DFT-HSE06 predicts that SnPbSSe (Pmm2) has a theoretical band gap of 0.9 eV.
SOGGA predicts that NiSn2SrF8 (P2/m) has a net magnetic moment of 0.2 μB/atom.
AM05 gives HgCd2SSe2 (P-3m1) a density of states within about 0.2 eV of the Fermi level of 0.340 states/eV per atom.
DFT-r2SCAN gives L12 FeNi3 (Pm-3m) (+4.5% biaxial strain in the (111) plane, other dimensions held) a density of states within about 0.2 eV of the Fermi level of 0.596 states/eV per atom, a spin polarisation near the Fermi level of -57.26 %, a largest spin moment on one atom of 3.285 μB, an energy relative to the unstrained cell of 61.70 meV/atom and a mean in-plane stress, positive in tension of 17.89 GPa. In the lab, unstrained FeNi3 (Cu3Au type, Pm-3m) shows an ordered moment of 2.97 μB (for Fe, ordered, neutron diffraction).
MACE-MPA-0 (machine-learned potential) gives VF3 (Pm-3m) a shear modulus (Hill average) of 51.82 GPa, a Young's modulus (Hill average) of 135.9 GPa, an elastic constant C11 of 265.7 GPa, an elastic constant C12 of 47.37 GPa, an elastic constant C44 of 29.85 GPa and a Poisson's ratio (Hill average) of 0.311.
PET-OMat-S (machine-learned potential) gives Cu2Ta (Immm) (remark: doubtful: it relaxed to a cell whose proportions differ from the given one's by over 8%) a formation energy of 0.1 eV/atom.
DFT-r2SCAN predicts that Zr4Si2CN (P-3m1) has a theoretical band gap of 0.0 eV.
HSEsol gives Co2MnCrZr2 (Cmcm) (+3% biaxial strain in the (100) plane) a theoretical band gap of 0.0 eV.